Simulation summary

| compound | space group | case | theory | remark | quadrupole coupling eQVzz/h of ⁴⁷Ti [MHz] |
|---|---|---|---|---|---|
| 4H-SiC | #186 | complex of substitutional Ti on the Si site and substitutional Mg on the Si site, 4H polytype, charge -1, spin 1/2, on the quasi-cubic site of Si and the quasi-cubic site of Si, about C1 symmetry, nucleus: Ti with 4 C at 1.92 to 2.03 Å, part of the defect, 4.97 Å from the atom with the most spin | DD-PBE0 on HSE06 geometries | not checked against measurements | -18.9 |